Calculated properties

At the evGW0@r2SCAN level, BaBeAsH (P3m1) shows a calculated E_gap of 2.36 eV.